Calculated properties

[GGA-PBEsol] RuTiLa2O6 in P4/mmm: a-axis lattice constant = 3.946 angstrom, lattice constant c = 7.718 angstrom, crystallographic density D_x = 7.224 g/cm^3, average distance from each atom to its closest neighbor = 2.089 angstrom